Task: estimate the r2SCAN meta-GGA result for FeAl2Se4 in I-4.
Answer: mean electron mass 5.10 electron masses

Task: estimate the r2SCAN meta-GGA result for monoclinic SrBi(BF4)F6 in P21/c.
Answer: mean electron mass 2.10 electron masses

Q: What does r2SCAN+U give for triclinic lanthanum cobalt chromium oxide La4Co3CrO12 in P-1?
A: The mean electron mass is 1.10 electron masses.

Task: estimate the r2SCAN+rVV10 result for tetragonal Cs2ReBrCl5 in I4mm.
Answer: mean electron mass 3.40 electron masses

Q: What does r2SCAN+U give for orthorhombic silver nickel fluoride AgNiF3 in Pnma?
A: The mean electron mass is 0.47 electron masses.

Q: What does r2SCAN meta-GGA give for orthorhombic potassium erbium copper selenide KEr2Cu3Se5 in Cmcm?
A: The mean electron mass is 0.49 electron masses.

Task: estimate the r2SCAN meta-GGA result for cubic lithium zinc germanide Li2ZnGe in F-43m.
Answer: mean electron mass 0.41 electron masses

Task: estimate the r2SCAN+U result for Na2CeVF8 in P2/m.
Answer: mean electron mass 6.50 electron masses